At the r²SCAN level, monoclinic NiPd₄In (space group C2/m, No. 12) shows a Ni–Pd nearest-neighbor distance of 2.73 Å, a Pd–In nearest-neighbor distance of 2.73 Å and a NN Pd–Pd separation of 2.73 Å.
At the r²SCAN level, LiScNpS4 (space group Imma) shows a formation energy of -1.9 eV per atom.
According to r²SCAN, tetragonal Mg₂Ir₅InSi₂ (space group P4/mbm, No. 127) has an electronic density of states N(EF) with SO coupling of 0.30 per eV per atom.
At the r²SCAN+rVV10 level, monoclinic C₂H₅N₃S₂ (space group P2₁, No. 4) shows an effective electron mass at 5° to the [101] direction of 2.2 mₑ, an electron effective mass me* along the b direction of 6.7 mₑ and a me* at 23° from a of 17 mₑ.